* CaPtAg [Imma]: DFT-r2SCAN elastic constant (C11) 150 GPa, elastic constant (C12) 59.5 GPa, elastic constant (C13) 89.2 GPa, elastic constant (C22) 176 GPa, elastic constant (C23) 76.4 GPa, elastic constant (C33) 142 GPa
* Rh2YbSi2 [I4/mmm]: DFT-r2SCAN electrons per atom (filled shells, Si 3p) 2.7, band centre from the Fermi level (filled shells, Si 3p) -4.00 eV
* AlGaPd2Co2Mn2 [P-4m2]: DFT-r2SCAN volume 13.2 Å³/atom
* CsCdPdF6 [Imma]: DFT-r2SCAN distance to the next valence band of its spin 0.00 eV
* Y6P2TeSe3 [C2/m]: DFT-r2SCAN wavelength (dip in reflectance) 540 nm, reflectance (dip in reflectance) 11 %
* ZnH2Cl2 [P42/mmc]: r2SCAN+rVV10 electron mass (in the ab plane) 0.52 m_e, electron mass (along c) 3.0 m_e
* SnO [Cmce]: r2SCAN+rVV10 shifted to the HSE06 gap refractive index at long wavelengths 2.62, electronic permittivity 6.85, refractive index at 589 nm 2.93, birefringence at long wavelengths 0.292, birefringence at 589 nm 0.495, onset of direct absorption at 1 per μm 2.50 eV [expt.: SnO (P4/nmm): refractive index 2.78 (at 589 nm)]
* CoSbTe [P2/m]: DFT-r2SCAN shear modulus 65.5 GPa, Young's modulus 160 GPa, Poisson ratio 0.22, density 8.14 g/cm³, hydrostatic bulk modulus 95.7 GPa, universal anisotropy index 0.46 [expt.: CoSbTe (marcasite type, Pnnm): density 8.11 g/cm³ (298 K, X-ray density)]
* CaMg(TeO3)2 [C2/c]: DFT-r2SCAN mean Bader charge (Ca) 1.62 e, mean Bader charge (Mg) 1.76 e, mean Bader charge (Te) 2.33 e, mean Bader charge (O) -1.34 e
* In2AuTe [Pmn21]: r2SCAN+rVV10 unscreened plasma energy of free electrons 3.48 eV, least unscreened plasma energy over polarisations 2.70 eV, lowest plasmon 12.19 eV, plasmonic quality −ε1/ε2 at 633 nm 0.01, sunlight absorbed by an opaque piece 41 %, daylight through a 10 nm film 19 %
* Ga3Cu4NiCa2 [P-4m2]: DFT-r2SCAN unscreened plasma energy of free electrons 5.76 eV, least unscreened plasma energy over polarisations 4.29 eV, lowest plasmon 13.18 eV, plasmonic quality −ε1/ε2 at 633 nm 1.1, sunlight absorbed by an opaque piece 26 %, daylight through a 10 nm film 33 %
* Ga2Ag3Sc2 [Cmmm]: DFT-r2SCAN reflectance (450 nm) 54 %, reflectance (550 nm) 57 %, reflectance (633 nm) 55 %, reflectance (650 nm) 55 %
* ScCaSe2 [P4/nmm]: DFT-r2SCAN resistivity times mean free path along worst axis 231 ×10⁻¹⁶ Ω m²
* AgRh2B [R-3m]: DFT-r2SCAN plasma frequency 6.29 eV, rms Fermi velocity 6.54 ×10⁵ m/s, resistivity times mean free path 8.59 ×10⁻¹⁶ Ω m², lowest plasma frequency 5.62 eV, highest plasma frequency 6.59 eV, resistivity times mean free path along best axis 7.35 ×10⁻¹⁶ Ω m²
* Bi3Sr6Sb [P21/c], recoil-free γ-ray resonance absorption by antimony-121: r2SCAN+rVV10 isomer shift against InSb (Sb) 1.33 mm/s, quadrupole coupling (Sb) -3.39 mm/s, field gradient Vzz (Sb) 7.72 ×10²¹ V/m², field gradient's asymmetry (Sb) 0.79
* PrZn2 [Imma]: DFT-r2SCAN mean Bader basin volume (Pr) 22.8 Å³, mean Bader basin volume (Zn) 20.9 Å³
* FePt3 [Pmmn]: DFT-r2SCAN resistivity times mean free path along worst axis 13.5 ×10⁻¹⁶ Ω m², spin polarisation of current 53 %
* PuLiH2Cl8 [P-1]: r2SCAN+rVV10 sizes of spin moments (with spin-orbit coupling, Pu) 2.95 μB
* Nd2H2I3Br [P3m1]: r2SCAN+rVV10 shifted to the HSE06 gap refractive index at long wavelengths 2.25, electronic permittivity 5.06, refractive index at 589 nm 2.35, birefringence at long wavelengths 0.041, birefringence at 589 nm 0.055, Abbe number 17
* AuCu4Ni [C2/m]: DFT-r2SCAN permittivity at 633 nm (ε1) -12, permittivity at 633 nm (ε2) 17
* SnAg2Ba [R-3m]: DFT-r2SCAN (remark: metallic, and in good metals electrons carry most of the heat) electronic thermal conductivity by Wiedemann Franz at 300 K 22 W/(m K), bulk over shear modulus 2.01, longitudinal sound speed 3.19 km/s, transverse sound speed 1.75 km/s, mean sound speed 1.95 km/s, Debye temperature 190 K, minimum lattice thermal conductivity 0.40 W/(m K)
* BaFePO4F2 [P21/c]: r2SCAN+U elastic constant (C11) 186 GPa, elastic constant (C12) 61.5 GPa, elastic constant (C13) 59.2 GPa, elastic constant (C22) 114 GPa, elastic constant (C23) 50.5 GPa, elastic constant (C33) 164 GPa
* SnCrAuS3 [Cmcm]: DFT-r2SCAN bulk over shear modulus 1.97, longitudinal sound speed 4.13 km/s, transverse sound speed 2.27 km/s, mean sound speed 2.53 km/s, Debye temperature 274 K, minimum lattice thermal conductivity 0.64 W/(m K)
* AgEuCeTe3 [Cmcm]: r2SCAN+rVV10 magnetisation 0.49 T
* Mg2NiAl3 [P63/mmc]: DFT-r2SCAN elastic constant (C11) 162 GPa, elastic constant (C12) 59.8 GPa, elastic constant (C13) 40.4 GPa, elastic constant (C33) 203 GPa, elastic constant (C44) 58.5 GPa
* GaZn6Ag5 [Immm]: DFT-r2SCAN volume 15.5 Å³/atom
* Ga6Ni6Sc [Immm]: DFT-r2SCAN theoretical band gap 0.00 eV
* Pd5Ca2As2 [P4/mmm]: DFT-r2SCAN states at the Fermi level 0.34 per eV per atom
* Cu2NiMg3 [Cmmm]: DFT-r2SCAN reflectance (450 nm) 75 %, reflectance (550 nm) 70 %, reflectance (633 nm) 66 %, reflectance (650 nm) 65 %
* Np3MnNa3S8 [R-3m]: DFT-r2SCAN states at Fermi level with spin-orbit coupling 0.40 per eV per atom
* Pt6RhNi2 [C2/m]: DFT-r2SCAN largest spin moment within a sphere 1.23 μB
* C26H22Bi2Br6S4 [P-1]: DFT-r2SCAN r2SCAN gap without the coupling 2.19 eV